Calculated properties

[PBEsol] Na/Y co-doped rocksalt ZnO with 16.7% Na and 16.7% Y on the cation sites, stress-free, one quasi-random Zn32Na8Y8O48 cell (remark: the same calculation in r2SCAN+rVV10 missed its lab check): ΔE relative to wurtzite = 17.0 meV per formula unit
[HSE06 on r²SCAN+rVV10 geometries] layered hexagonal AlN alloyed with Sr and Ti (4.17% and 4.17% of the cation sublattice, respectively), flat layers imposed, stress-free, one quasi-random Al44Sr2Ti2N48 cell (remark: not checked against measurements): ΔE relative to wurtzite = 234.2 meV per formula unit
[r2SCAN] zinc-blende-phase Al0.67Sc0.33N alloyed with P on 2.08% of the anion sublattice, stress-free, one quasi-random Al32Sc16PN47 cell (remark: not checked against measurements): ΔE relative to wurtzite = 103.0 meV per formula unit
[HSE06 on r²SCAN+rVV10 geometries] layered hexagonal ZnO alloyed with Li and Y (16.7% and 16.7% of the cation sublattice, respectively), flat layers imposed, stress-free, one quasi-random Zn32Li8Y8O48 cell (remark: not checked against measurements): ΔE relative to wurtzite = 71.6 meV per formula unit
[PBEsol] cubic zinc-blende AlN with 8.33% of the cations substituted by Ca and 8.33% by Sn, stress-free, one quasi-random Al40Ca4Sn4N48 cell (remark: not checked against measurements): ΔE relative to wurtzite = 34.2 meV per formula unit
[r2SCAN] Zn0.67Mg0.33O with 4.17% cation-site Si doping compensated by 4.17% cation-site vacancies in the layered-hexagonal (h-BN-type) phase, layers held planar, stress-free, one quasi-random Zn28Mg16Si2O48 cell (remark: not checked against measurements): ΔE relative to wurtzite = 38.1 meV per formula unit
[PBEsol] layered hexagonal (held flat) AlN with Mg on 12.5% of the cation sites and W on 4.17% of the cation sites, stress-free, one quasi-random Al40Mg6W2N48 cell (remark: not checked against measurements): ΔE relative to wurtzite = 100.1 meV per formula unit
[r²SCAN+rVV10] rock-salt ZnO doped with 8.33 at.% Co (cation basis), stress-free, one quasi-random Zn44Co4O48 cell (remark: this method missed its lab check; a structure has almost no gap, so the k-mesh may be too coarse): ΔE relative to wurtzite = 137.6 meV per formula unit